We ran r²SCAN+D3(BJ) on fluorite-type stannic oxide and found that its density ρ is 7.706 g/cm^3, its average nearest-neighbor distance is 2.193 Å, its lattice constant a is 5.064 Å and its mean Sn-site bond distance (CN = 8) is 2.193 Å. Experiment gives SnO2 (cassiterite, P42/mnm) a density of 7 g/cm³ (synthetic). We ran r²SCAN+rVV10 on ZrMo₄STe₉ (Cm, no. 8) and found that its density ρ is 7.057 g/cm^3, its average nearest-neighbor distance is 2.683 Å, its lattice constant a is 23.29 Å, its b is 3.560 Å, its c-axis lattice parameter is 9.482 Å and its β angle of the conventional unit cell is 97.73 °. When Al₅In₂P₅Sb₂ (R3m, no. 160) is calculated with r²SCAN, the density ρ is 3.710 g/cm^3, the average nearest-neighbor distance is 2.462 Å, the lattice constant a is 4.096 Å, the c-axis lattice parameter is 70.52 Å and the mean Sb-site bond distance (CN = 4) is 2.602 Å. We ran r²SCAN+rVV10 on PtSnWS₆ (P3m1, no. 156) and found that its density ρ is 6.333 g/cm^3, its average nearest-neighbor distance is 2.455 Å, its lattice constant a is 3.494 Å, its c-axis lattice parameter is 17.11 Å and its mean W-site bond distance (CN = 6) is 2.461 Å.